Simulation summary

When C4H5N3Se (P-1) (on the lattice of C4H5N3S) is calculated with r2SCAN+D3(BJ), the computed smallest direct gap is 3.658 eV.
We ran r2SCAN meta-GGA on Ga2In2BAs5 (Cm) (-1% uniaxial strain along [100]) and found that its computed smallest direct gap is 0.520 eV.
We ran GW (G0W0 from r2SCAN) on K6H4ClF (C2/m) and found that its computed smallest direct gap is 6.422 eV.
When NbTaLa2O8 (C2) (+1.6% biaxial strain in the (100) plane, other dimensions held) is calculated with evGW0@r2SCAN, the computed smallest direct gap is 6.134 eV.
We ran HSE03 on C6H6IP (P2_1/m) (-2.4% uniaxial strain along [010], other dimensions held) and found that its computed smallest direct gap is 3.634 eV.
When ordered InP0.8Sb0.2 (I-4m2) (+1.5% uniaxial strain along [001]) is calculated with PBE0, the computed smallest direct gap is 1.220 eV.
In experiments on unstrained Ag2ZnSiS4 (monoclinic, Pc), the band gap is 3.28 eV (direct). We ran SCAN0 on Ag2ZnSiS4 (Pc) (-1.5% uniaxial strain along [010]) and found that its computed smallest direct gap is 3.991 eV.
When HgInBr4 (P-1) is calculated with DD-r2SCANH, the computed smallest direct gap is 4.208 eV.
When Hg3PbS2Se2 (Fmm2) is calculated with r2SCAN meta-GGA, the computed smallest direct gap is 1.344 eV.
We ran WC on Bi2Si3O9 (P6_3/m) and found that its computed smallest direct gap is 3.495 eV.
We ran HSE06 hybrid DFT on Y2SeH4 (R-3m) and found that its computed smallest direct gap is 2.187 eV.
We ran r2SCAN meta-GGA on TaPb2ScO6 (P4/mmm) (at 4 GPa) and found that its computed smallest direct gap is 2.395 eV.